With DFT (r2SCAN), we obtain for the O3SrTc(1 0 0) surface (C2/m, no. 12) (12.2 Å film) an ionization energy of 3.6 eV.
With DFT-PBEsol, we obtain for a neutral N vacancy in Mn2FeC6N6 (P-31m) (30-atom cell) an average displacement of first-nearest-neighbor atoms away from the defect site of -0.167 angstrom and a maximum atomic displacement in the host lattice of 1.106 angstrom.
Calculations on the (110) surface of V2Ru2Ga (Cmcm) (11.9 Å film) with DFT (r2SCAN) yield an E_vac − EF of 3.8 eV.
With OFR2, we obtain for AgAu3Ti2 (Imma, no. 74) a calculated Eg of 0.0 eV.
With TASK, we obtain for orthorhombic bismuth metasilicate (Cmc21, no. 36) a calculated Eg of 4.3 eV.
Calculations on a neutral vacancy on the zinc sublattice in Al3Sc2Zn (Pmm2, no. 25) (36-atom cell, from the pure elements) with hybrid DFT (HSE06) (remark: doubtful: it includes the strain energy of another functional's geometry) yield a defect formation enthalpy ΔHf of 1.7 eV.
As measured, Al2TiO5 (Cmcm) has a formation enthalpy of -2625.5 kJ/mol (298 K). With DFT-PBEsol, we obtain for β-aluminium titanate (Cmcm, no. 63) an enthalpy of formation of -3.1 eV/atom.
With DFT (r2SCAN), we obtain for the Sc3Se2Te2(0 0 1) surface (C2/m, no. 12) (13.6 Å film) a surface energy per unit area of 0.3 J/m².
With DFT (r2SCAN), we obtain for Pd4SnPb (Pmn21) (remark: doubtful: it includes the strain energy of another functional's geometry) a Pd2Sn–Pd2Pb mixing energy (Pnma endmembers as reference) of 10.35 meV atom⁻¹.
Calculations on the Cu2HgSe2SiTe2(1 1 0) surface (Fmm2, no. 42) (14.8 Å film) with hybrid DFT (HSE06) (remark: doubtful: this k-mesh is coarse for a metal) yield an E_vac − EF of 5.6 eV.
With MACE-MPA-0 (machine-learned potential), we obtain for the (1 0 0) surface plane of Cu2GeS3 (copper germanium sulfide) (Imm2, no. 44) (5.6 Å film) a surface energy per unit area of 0.4 J/m².
Calculations on Br2Cl3IPt2 (Cc, no. 9) with mBEEF (remark: doubtful: it includes the strain energy of another functional's geometry) yield an enthalpy of formation of -0.4 eV/atom.
With MS-PBEl, we obtain for a (110) thin film of CoIr2 (about 9 Å thick ({100} on the underlying cubic axes), with Rh for the outermost Co) an E_vac − EF of 5.3 eV.
Calculations on the MnRu6V5(0 1 0) surface (Cmmm, no. 65) (18.9 Å film) with WC (remark: not the ground state; doubtful: it includes the strain energy of another functional's geometry) yield a surface energy per unit area of 2.9 J/m².
Calculations on the (0 0 1) surface plane of RbAuBr4 (rubidium tetrabromoaurate) (P21/c, no. 14) (8.7 Å film) with DFT (r2SCAN) yield an E_vac − E_CBM of 5.3 eV.
With PBE0-1/3, we obtain for MnPtS4 (P2/m, no. 10) a net magnetic moment μ of 0.5 μB per atom.